DFT results

SnPtS2Se2 (P3m1) by LAK → theoretical widest gap near the Fermi level 0.668 eV, theoretical gap between filled and empty levels 0.668 eV
spinel trisilicon tetranitride, neutral nitrogen vacancy (VN), supercell of 28 atoms by PBE0 (remark: doubtful) → theoretical widest gap near the Fermi level 1.597 eV, net spin moment of the cell 0.250 μB, largest spin moment on one atom 0.044 μB [measured: undoped Si3N4 (γ, spinel, Fd-3m): band gap 5.05 eV (direct)]